Computed values

SiTeS [P-1]; G0W0 from r²SCAN (with r²SCAN's spin-orbit coupling added); minimum vertical band gap from one-shot GW with spin-orbit coupling: 2.76 eV; calculated energy of the minimum direct gap above E_g in G₀W₀ with SO coupling: 0.25 eV
CoZn2 [P-3m1]; r²SCAN (remark: the magnetic order is undecided); maximum local moment m_max: 1.67 Bohr magnetons; net magnetization: 0.48 T; magnitude of the spin polarization at the Fermi level: 47 %; lowest energy among non-FM spin configurations, referenced to FM: 4 meV per magnetic atom